MgHg2Zn3S6 (space group P3m1) was studied in DFT (PBEsol), where its atomic volume equals 21.7 A^3/atom.

Li2MgGeTe4 (space group I-4) was studied in DFT (r2SCAN), where its atomic volume equals 31.5 A^3/atom.